* Pb3CdS4 in No. 166: DFT (PBE) calculated smallest valence-to-conduction band gap at the same k-point 0.597 eV
* GeSiO4 in I-4, +2.4% biaxial strain in the (110) plane, other dimensions held: DFT (PBE) calculated smallest valence-to-conduction band gap at the same k-point 5.161 eV
* wurtzite magnesium oxide in No. 186, using the ZnO cell parameters: B3LYP calculated smallest valence-to-conduction band gap at the same k-point 5.806 eV; vs experiment: unstrained MgO (rocksalt, Fm-3m): band gap 7.5 eV (approximate value)
* ordered Ge0.25Si0.75 in No. 160, +0.75% biaxial strain parallel to (0001): DFT-LDA calculated smallest valence-to-conduction band gap at the same k-point 1.065 eV